Relaxed structures from a DFT study of a 4-layer stack of GaSe in AbbA CaaC AbbA BccB stacking; sites lettered from the bottom, anions in capitals

They can include metastable forms, forms that only their symmetry keeps from distorting, and reference structures, such as a clean host or a free molecule. Many lattices were held, and may come from another functional.

A free-standing sheet (8 Ga and 8 Se atoms), relaxed in r2SCAN+rVV10:
16
Lattice="3.2484 -1.8754 0 3.2484 1.8754 0 0 0 43" pbc="T T F"
Se 0 0 7.024
Ga 2.166 0 8.187
Ga 2.166 0 10.619
Se 0 0 11.782
Se 4.331 0 15.091
Ga 0 0 16.253
Ga 0 0 18.685
Se 4.331 0 19.848
Se 0 0 23.152
Ga 2.166 0 24.315
Ga 2.166 0 26.747
Se 0 0 27.91
Se 2.166 0 31.218
Ga 4.331 0 32.38
Ga 4.331 0 34.813
Se 2.166 0 35.976

A free-standing sheet (8 Ga and 8 Se atoms), relaxed in rev-vdW-DF2:
16
Lattice="3.2759 -1.8914 0 3.2759 1.8914 0 0 0 43" pbc="T T F"
Se 0 0 7.046
Ga 2.184 0 8.229
Ga 2.184 0 10.68
Se 0 0 11.863
Se 4.368 0 15.076
Ga 0 0 16.26
Ga 0 0 18.711
Se 4.368 0 19.896
Se 0 0 23.106
Ga 2.184 0 24.289
Ga 2.184 0 26.74
Se 0 0 27.924
Se 2.184 0 31.136
Ga 4.368 0 32.32
Ga 4.368 0 34.771
Se 2.184 0 35.954

A free-standing sheet (8 Ga and 8 Se atoms), relaxed in optB86b-vdW:
16
Lattice="3.2677 -1.8866 0 3.2677 1.8866 0 0 0 43" pbc="T T F"
Se 0 0 7.043
Ga 2.178 0 8.228
Ga 2.178 0 10.675
Se 0 0 11.861
Se 4.357 0 15.075
Ga 0 0 16.262
Ga 0 0 18.709
Se 4.357 0 19.896
Se 0 0 23.106
Ga 2.178 0 24.292
Ga 2.178 0 26.738
Se 0 0 27.925
Se 2.178 0 31.138
Ga 4.357 0 32.325
Ga 4.357 0 34.771
Se 2.178 0 35.957

A free-standing sheet (8 Ga and 8 Se atoms), relaxed in LDA:
16
Lattice="3.2099 -1.8532 0 3.2099 1.8532 0 0 0 43" pbc="T T F"
Se 0 0 7.367
Ga 2.14 0 8.534
Ga 2.14 0 10.938
Se 0 0 12.108
Se 4.28 0 15.206
Ga 0 0 16.377
Ga 0 0 18.781
Se 4.28 0 19.952
Se 0 0 23.049
Ga 2.14 0 24.219
Ga 2.14 0 26.624
Se 0 0 27.794
Se 2.14 0 30.892
Ga 4.28 0 32.061
Ga 4.28 0 34.466
Se 2.14 0 35.633
